Simulation summary

When Au$_{2}$(Se$_{2}$)$_{2}$(S$_{2}$O$_{6}$) (C2/m) (NSP calculation) is calculated with r²SCAN+rVV10, the average volume per atom is 18.1 Å³ per atom.
We ran r2SCAN on AuAl (Pnma) and found that its top of the filled d band is -4.42 eV.
We ran r2SCAN on Sc$_{5}$PdH$_{4}$ (P4/mmm) and found that its shear modulus is 46 GPa and its modulus of elasticity is 117 GPa.
We ran HSE06 on TcAs3 (Pnma) and found that its computed direct band gap is 0.93 eV, its computed E$_{gap}$ with SO coupling is 0.69 eV, its theoretical density is 7.41 g/cm3 and its formation energy ΔE$_{cp}$ relative to the most competing phases is -1 meV per atom.
We ran r²SCAN+U on CuMgNi$_{2}$O$_{4}$ (C2/m) and found that its average volume per atom is 9.4 Å³ per atom.
When the (10$\bar{1}$0) surface plane of germanium(II) sulfide (P6$_{3}$mc) is calculated with r2SCAN (remark: perhaps lowered by a distortion), the surface energy σ is 0.12 J/m^2.
We ran r²SCAN+U on ZrTiVO$_{6}$ (P2$_{1}$2$_{1}$2$_{1}$) and found that its ΔH$_{f}$ is -3.19 eV atom⁻¹.
When xenon(II) bromide (Cmmm) is calculated with r²SCAN+rVV10, the ΔH$_{f}$ is 0.02 eV atom⁻¹.
When Zn$_{2}$Al$_{2}$PN$_{5}$ (Pna2$_{1}$) is calculated with r²SCAN+rVV10, the ΔH$_{f}$ is -1.06 eV atom⁻¹.
When Mg$_{5}$Rh(CN$_{2}$)$_{6}$ (C2/m) is calculated with r2SCAN, the largest site-resolved magnetic moment is 0.61 Bohr magnetons, the μ$_{0M}$ is 0.00 T and the energy by which FM order is favored over the best competing order is -9.5 meV per magnetic atom.
When LaCo2As3 (Pbcm) is calculated with r²SCAN+rVV10, the ΔH$_{f}$ is -0.66 eV atom⁻¹.
We ran r²SCAN+U on BaLaMnF$_{7}$ (Pna2$_{1}$) and found that its theoretical density is 5.31 g/cm3 and its formation energy ΔE$_{cp}$ relative to the most competing phases is 18 meV per atom.